Ca2N2F in C2/c, +1% biaxial strain in the (001) plane by r2SCAN-L → density of states within about 0.2 eV of the Fermi level 0.286 states/eV per atom
CrIr3 in Pm-3m by LDA (VWN) → density of states within about 0.2 eV of the Fermi level 0.753 states/eV per atom, mean Fermi velocity 5.392 10⁵ m/s, spin polarisation near the Fermi level 39.59 %, largest spin moment on one atom 1.494 μB